TM run on intermetallic Ca2Au2Cu (1 0 0) (space group #71), thickness t = 4.2 Å (remark: doubtful) finished: N(E) within ~0.2 eV of EF = 0.447 states/eV per atom